Calculated properties

1. TiAsS4 in P2/m: LDA density of states within about 0.2 eV of the Fermi level 0.448 states/eV per atom
2. CsBiSTe in R3m: r2SCAN elastic constant C44 19.38 GPa, Poisson's ratio (Hill average) 0.275, longitudinal speed of sound in a polycrystal 3.061 km/s, transverse speed of sound in a polycrystal 1.706 km/s, elastic Debye temperature 171.7 K
3. MnFe4B2P in Fmmm: r2SCAN density of states within about 0.4 eV of the Fermi level 0.529 states/eV per atom, spin polarisation near the Fermi level -22.45 %, largest spin moment on one atom 2.766 μB
4. Hf2N2Se in P63/mmc, Si(N), on 1 of 16 sublattice sites: PBEsol (remark: doubtful) net spin moment of the cell 0.237 μB, largest spin moment on one atom 0.039 μB
5. ScAl3N4 (scandium aluminum nitride) in P-43m: optB86b-vdW bulk modulus 181 GPa
6. CaTiF6 (calcium titanium fluoride) in Fm-3m, (0 0 1) surface plane, slab thickness = 12.3 Å: HSE12s (remark: doubtful: it includes the strain energy of another functional's geometry) surface energy 0.32 J/m²
7. Ru-Pt-Ni compound RuPtNi2 in I-4m2, (1 0 0) surface plane, slab thickness = 5.4 Å: r2SCAN work function 5.12 eV
8. Ta-Co compound Ta5Co in Cmmm: HSE12 density of states within about 0.2 eV of the Fermi level 0.658 states/eV per atom